Simulation summary

When monolayer PbI2 on Ru(10-11) is calculated with r2SCAN+rVV10 with HSE06 band edges (remark: the sheet didn't stay whole; this method failed a lab check: a barrier's change between two contacts, against spectra), the hole barrier is 1.64 eV. We ran r2SCAN on AuGa2 on BeTe(110) and found that its interface energy is 1.06 J/m².